Task: estimate the LDA result for K2NiF4-type Sr2ZrO4 (under biaxial strain of -4.5% in the (001) plane, other dimensions fixed).
Answer: calculated direct band gap 3.540 eV

Q: What does MACE-MPA-0 (machine-learned potential) give for CuIr [P-3m1]?
A: The elastic constant C44 is 66.50 GPa, the polycrystalline Poisson's ratio ν (Hill average) is 0.324, the isotropic aggregate VP is 4.732 km/s, the transverse sound velocity vt of the polycrystalline aggregate is 2.415 km/s and the elastic Debye temperature θD is 338.7 K.

Q: What does r2SCAN give for Ba2SrTi3O9 [Pmm2]?
A: The lattice parameter a is 3.960 angstrom, the unit-cell parameter b is 11.88 angstrom, the lattice constant c is 4.021 angstrom, the density is 5.705 g cm⁻³, the mean nearest-neighbour (NN) spacing is 2.089 angstrom and the shortest Ba–neighbor distance in the first coordination shell is 2.784 angstrom.

Task: estimate the optB86b-vdW result for WTaSe2Te2 [No. 187] (uniaxial strain ε = -0.8% along [1-100]).
Answer: atomic volume 23.5 Å3/atom

Q: What does PBEsol give for PbSnO2Se [I4mm] (at 9 GPa)?
A: The lattice parameter a is 3.639 angstrom, the lattice constant c is 11.90 angstrom, the density is 9.205 g cm⁻³, the mean nearest-neighbour (NN) spacing is 2.335 angstrom, the shortest Sn–neighbor distance in the first coordination shell is 2.112 angstrom and the longest center-to-vertex distance in the Sn coordination polyhedron is 2.112 angstrom.

Task: estimate the WC result for Al3PAs2 [No. 156] (using the Ga3PAs2 cell parameters).
Answer: calculated bandgap 1.27 eV

Task: estimate the PBE result for Li2TiMoO6 [No. 123] (P = 20 GPa).
Answer: atomic volume 10.5 Å3/atom

Task: estimate the PBEsol result for PtCu2NiSi4 [No. 6] (using the PtPd2NiSi4 cell parameters).
Answer: calculated bandgap 0.00 eV

Q: What does PBE+rVV10L give for trigonal Te [P3121] (remark: doubtful: so small a gap may close between the k-points)?
A: The calculated bandgap is 0.03 eV.
When it is measured, the band gap is 0.33 eV (298 K).

Q: What does LDA give for 1T-HfSe2 [P-3m1]?
A: The atomic volume is 23.2 Å3/atom.

Task: estimate the PBEsol result for Cd2SeTe [No. 115] (-0.8% biaxial strain parallel to (001)).
Answer: ε⊥ (normal to the (001) plane) 1.130 %

Q: What does r2SCAN give for PdIrCo4Pt2 [No. 10]?
A: The calculated bandgap is 0.00 eV.

Q: What does r2SCAN give for Ga3Al3N3As2P [No. 157]?
A: The density of states within about 0.4 eV of the Fermi energy is 0.094 states/eV per atom.

Q: What does GFN1-xTB (tight binding) give for Si5CGe4 [No. 119] (+2% biaxial strain parallel to (001))?
A: The strain energy per atom is 6.996 meV per atom and the mean in-plane stress (negative in compression) is 2.773 GPa.

Q: What does PBEsol give for YSc2AlN4 [R3m]?
A: The calculated direct band gap is 1.276 eV.

Task: estimate the WC result for FeCu3 [P4/mmm].
Answer: density of states within about 0.2 eV of the Fermi energy 0.628 states/eV per atom, ⟨vF⟩ 4.330 10⁵ m/s, spin polarisation near the Fermi level -46.96 % and maximum local spin moment 2.540 Bohr magnetons